Computed values

formula	space group	system	functional	result
rammelsbergite (nickel diarsenide)	-	-0.8% biaxial strain in the (001) plane	r2SCAN	largest As–ligand distance in the first coordination shell 2.450 Å; perpendicular strain ε_⊥ along the (001) normal 0.750 %
AsNb2P	Imm2	-1% uniaxial strain along [001]	PBE	largest As–ligand distance in the first coordination shell 2.640 Å; mean lateral strain ε_lat 0.264 %
AsIn6P5	Cm	-2% uniaxial strain along [001]	PBEsol	largest As–ligand distance in the first coordination shell 2.609 Å; mean lateral strain ε_lat 0.579 %
As2In4NP	Cm	+2.4% biaxial strain in the (001) plane	PBEsol	largest As–ligand distance in the first coordination shell 2.685 Å; perpendicular strain ε_⊥ along the (001) normal -2.621 %
Al2AsGaSb2	Imm2	at 3 GPa	PBEsol	largest As–ligand distance in the first coordination shell 2.471 Å; ΔV/V_0 -4.565 %
Fe3Rh3AsP2	Pm	+0.75% uniaxial strain along [010]	PBE	largest As–ligand distance in the first coordination shell 2.573 Å; mean lateral strain ε_lat -0.330 %
As3Ga8P5	Pm	+1.5% biaxial strain in the (100) plane	PBE	largest As–ligand distance in the first coordination shell 2.506 Å; perpendicular strain ε_⊥ along the (100) normal -0.731 %
As2PbS4	Pnma	at 6 GPa	PBE	largest As–ligand distance in the first coordination shell 2.599 Å; ΔV/V_0 -14.53 %
As2B3GaN2	Pmm2	at 6 GPa	rVV10	largest As–ligand distance in the first coordination shell 2.149 Å; ΔV/V_0 -11.44 %
AlAs2Ga2P	C2	+0.75% biaxial strain in the (001) plane	PBEsol	largest As–ligand distance in the first coordination shell 2.460 Å; perpendicular strain ε_⊥ along the (001) normal -0.711 %
Al3As2GaSb2	Pm	-1% uniaxial strain along [010]	r2SCAN	largest As–ligand distance in the first coordination shell 2.497 Å; mean lateral strain ε_lat 0.226 %
As2BaGa2	P2_1/c	+1.2% biaxial strain in the (001) plane	PBE	largest As–ligand distance in the first coordination shell 2.621 Å; perpendicular strain ε_⊥ along the (001) normal -1.145 %
AlAsGaN	Pmm2	-	PBEsol	largest As–ligand distance in the first coordination shell 2.386 Å
AsCdMg2P	Pmm2	-	PBEsol	largest As–ligand distance in the first coordination shell 2.787 Å
AsCo2P	Pmc2_1	-	PBEsol	largest As–ligand distance in the first coordination shell 2.386 Å
As3BiGa4	Pmm2	+1.5% biaxial strain in the (001) plane	r2SCAN	largest As–ligand distance in the first coordination shell 2.506 Å; perpendicular strain ε_⊥ along the (001) normal -1.330 %
As4Cr4CsK	C2/m	at 2 GPa	PBE	largest As–ligand distance in the first coordination shell 2.486 Å; ΔV/V_0 -3.562 %
As2Cl2MnMo	Cm	+0.8% biaxial strain in the (001) plane	rev-vdW-DF2	largest As–ligand distance in the first coordination shell 2.576 Å; perpendicular strain ε_⊥ along the (001) normal -1.714 %
As2Ga2In3Sb3	Cm	+0.75% uniaxial strain along [100]	PBEsol	largest As–ligand distance in the first coordination shell 2.658 Å; mean lateral strain ε_lat -0.175 %
As4S4SeTe	Imm2	-1.5% uniaxial strain along [100]	r²SCAN+D3(BJ)	largest As–ligand distance in the first coordination shell 2.485 Å; mean lateral strain ε_lat 0.016 %
arsenopyrite (iron arsenic sulfide)	-	-2% biaxial strain in the (100) plane	LDA	largest As–ligand distance in the first coordination shell 2.365 Å; perpendicular strain ε_⊥ along the (100) normal 0.753 %
InGaPAs	Pmn21	+2% biaxial strain in the (001) plane	PBE	largest As–ligand distance in the first coordination shell 2.690 Å; perpendicular strain ε_⊥ along the (001) normal -1.899 %
AsPSnZn	I2_12_12_1	-1% biaxial strain in the (001) plane	PBE	largest As–ligand distance in the first coordination shell 2.631 Å; perpendicular strain ε_⊥ along the (001) normal 0.937 %
AlAs2In5P4	Cm	+3% biaxial strain in the (001) plane	PBEsol	largest As–ligand distance in the first coordination shell 2.655 Å; perpendicular strain ε_⊥ along the (001) normal -1.730 %
Al4AsPSb2	Cm	+2% biaxial strain in the (100) plane	PBEsol	largest As–ligand distance in the first coordination shell 2.587 Å; perpendicular strain ε_⊥ along the (100) normal -1.063 %
AlAsGaP	Pmc2_1	at 2 GPa	PBEsol	largest As–ligand distance in the first coordination shell 2.433 Å; ΔV/V_0 -2.399 %
AsFe2LaN	Cmcm	+1% biaxial strain in the (100) plane	PBEsol	largest As–ligand distance in the first coordination shell 2.438 Å; perpendicular strain ε_⊥ along the (100) normal -0.875 %
As2GaIn	Cm	-2.4% uniaxial strain along [100]	PBE	largest As–ligand distance in the first coordination shell 2.669 Å; mean lateral strain ε_lat 0.637 %
As2Nb3P2Ta	Cm	-1.6% uniaxial strain along [010]	PBE	largest As–ligand distance in the first coordination shell 2.648 Å; mean lateral strain ε_lat 0.547 %
thortveitite-type magnesium pyroarsenate	-	-2% uniaxial strain along [100]	PBE	largest As–ligand distance in the first coordination shell 1.738 Å; mean lateral strain ε_lat 0.597 %
As3Ga2In	Imm2	-	PBEsol	largest As–ligand distance in the first coordination shell 2.632 Å
Al3As3Ga2P2	Imm2	-	PBE	largest As–ligand distance in the first coordination shell 2.484 Å